Simulation summary

The (110) surface of KLiO (space group Cmce) (12.8 Å film) was studied in HISS, where its calculated direct band gap equals 3.096 eV. Within r2SCAN meta-GGA, Cd$_2$Ta$_2$O$_7$ (space group C2/m) is found to have a ΔH$_f$ of -2.44 eV atom⁻¹. NiTaO$_4$ (space group I4$_1$md) was studied in r2SCAN meta-GGA, where its max. atomic spin moment m$_s$ equals 0.992 μB. Within r2SCAN meta-GGA, PuGe$_3$ (111) (space group Pm$\bar{3}$m) (9.7 Å slab) (remark: not the ground state) is found to have a net magnetic moment μ of 1.31 Bohr magnetons per atom. A neutral Ba vacancy (6-fold site) in Ba2Mg2Sb2O (space group P63/mmc) (42-atom cell) was studied in DFT (PBEsol), where its mean outward displacement of first-shell atoms from the defect site equals 0.023 Å and its largest atomic shift in the host crystal equals 0.054 Å. The (010) surface of HfTi2GeO8 (space group Immm) (9.7 Å film) was studied in HISS, where its calculated direct band gap equals 3.842 eV. The (10-11) surface of Ta2Nb5 (space group R-3m) (7.9 Å film) was studied in vdW-DF-C09, where its density of states within about 0.2 eV of the Fermi energy equals 1.285 states/eV per atom. The (001) surface of Pd8AuIn2 (space group C2/m) (12.1 Å film) was studied in r2SCAN meta-GGA, where its surface energy per unit area equals 1.50 J m-2. TaAl (space group I4$_1$/amd) was studied in r2SCAN meta-GGA, where its density of states within about 0.4 eV of the Fermi energy equals 0.536 states/eV per atom. Within DFT (PBEsol), the (10-10) surface of U3O8 (space group P-62m) (11.7 Å film) is found to have a surface energy per unit area of 0.80 J m-2. Sc2TiAs3 (space group I4/mmm) was studied in DFT (PBEsol), where its ΔH$_f$ equals -1.22 eV atom⁻¹. Ca$_2$PtO$_4$ (space group Cmmm) was studied in HSE06 hybrid DFT, where its calculated largest eigenvalue gap in the neighborhood of the Fermi level equals 3.142 eV and its calculated occupied-unoccupied gap equals 3.142 eV. A neutral selenium antisite on the lead site (next to 2 S and 4 Se) in MgPb$_5$S$_2$Se$_4$ (space group P$\bar{1}$) (periodic cell with 36 atoms) was studied in HSE06 hybrid DFT, where its calculated largest eigenvalue gap in the neighborhood of the Fermi level equals 0.867 eV and its calculated occupied-unoccupied gap equals 0.867 eV. A nanosheet of ordered In$_{0.75}$Ga$_{0.25}$Se$_{0.75}$S$_{0.25}$ (space group Pmc2$_1$) (thickness of 2 layers) was studied in vdW-DF2, where its ionization potential (IP) equals 5.97 eV. A sheet of rhombohedral CrCl3 (space group R-3) (2 layers) was studied in HSE06 hybrid DFT, where its E$_{vac}$ − E$_{CBM}$ equals 4.56 eV. Within PET-MAD-S 1.6 (machine-learned potential), ordered Cd$_{0.2}$Hg$_{0.8}$Se$_{0.1}$S$_{0.3}$Te$_{0.6}$ (space group Pm) is found to have a ΔH$_f$ of -0.26 eV atom⁻¹. Within r2SCAN meta-GGA, a gallium dopant on a silicon site in Fe$_6$AlSi (space group P4/mmm) (sublattice concentration 1/4) is found to have an energy of substitution of 0.30 eV. La$_3$Mn$_2$N$_5$ (100) (space group Immm) (7.2 Å slab) was studied in DFT (PBEsol) (remark: not the ground state), where its surface energy per unit area equals 1.52 J m-2. Ba$_3$ZrRu$_2$O$_9$ (space group P6$_3$/mmc) was studied in PBEsol+DMFT, where its maximum dynamically screened moment of a d shell in the paramagnetic state equals 0.966 μB and its maximum instantaneous local moment of a d shell equals 1.679 μB. Within HSE12, a zinc dopant on a sulfur site (site 2 of 3) in V$_5$S$_8$ (space group C2/m) (sublattice concentration 1/16) (remark: doubtful: the cell isn't fully relaxed) is found to have a calculated largest eigenvalue gap in the neighborhood of the Fermi level of 0.981 eV, a calculated occupied-unoccupied gap of 0.981 eV, a total magnetic moment per cell of 20 μB and a max. atomic spin moment m$_s$ of 2.011 μB. Within r2SCAN+D3(BJ), Hf$_3$Sn$_2$Se$_5$Te$_5$ (space group P1) is found to have a lattice constant a of 3.874 Å, a lattice parameter b of 6.630 Å and a unit cell dimension c of 17.10 Å. Te substituting for Se (site 2 of 7) in V2Pt2SSe7 (space group Pm) (1 in 14) was studied in r2SCAN+D3(BJ), where its lattice constant a equals 5.928 Å, its lattice parameter b equals 3.592 Å, its unit cell dimension c equals 12.04 Å, its average bond length at the dopant site (3 nearest neighbors) equals 2.690 Å and its lattice volume change on a per-atom basis equals 1.870 %. A (100) surface slab of Ru$_4$Ni$_3$ (around 8 Å thick, {221} surface in the parent cubic setting) was studied in optB86b-vdW, where its density of states within about 0.2 eV of the Fermi energy equals 1.427 states/eV per atom. The (101) surface of Co2CuAl3 (space group P4/mmm) (10.8 Å film) was studied in DFT (PBEsol), where its surface energy per unit area equals 2.60 J m-2. Within r2SCAN meta-GGA, ordered AgInSe$_{0.5}$Te$_{1.5}$ (space group C2) is found to have a volume per atom of 32.5 Å³/atom. Within BLYP, Ti$_2$W$_3$C$_2$N$_3$ (space group P3m1) is found to have a density of states within about 0.4 eV of the Fermi energy of 0.422 states/eV per atom. A neutral N interstitial in Hf3Rh2NiGa2Al (space group Cm) (27-atom cell) was studied in HSE06 hybrid DFT, where its density of states within about 0.4 eV of the Fermi energy equals 0.369 states/eV per atom. The (110) surface of AgInSn2 (space group P4/mmm) (11.7 Å film) was studied in MACE-MPA-0 (machine-learned potential), where its surface energy per unit area equals 0.38 J m-2. A neutral gallium antisite on the indium site (site 2 of 4) in ordered In$_{0.5}$Ga$_{0.5}$P$_{0.75}$As$_{0.25}$ (space group R3m) (48 atoms per supercell, pure elements as reference) was studied in HSE06 hybrid DFT (remark: doubtful: it includes the strain energy of another functional's geometry), where its ΔE$_f$ equals -0.51 eV. ScAuIn (space group P$\bar{6}$2m) was studied in PET-OMat-S (machine-learned potential), where its ΔH$_f$ equals -0.65 eV atom⁻¹. A neutral Al interstitial in LaPtAlO6 (space group P312) (27-atom cell) was studied in r2SCAN meta-GGA, where its largest atomic shift in the host crystal equals 0.333 Å. Within MS-PBEl, a lead dopant on an indium site (site 1 of 3) in Sr$_2$In$_3$ (space group C2/m) (sublattice concentration 1/18) is found to have a density of states within about 0.4 eV of the Fermi energy of 0.681 states/eV per atom.